GFN1-xTB (tight binding) gives In4SbAs2P [P-42m] a volume of 29 Å³ per atom.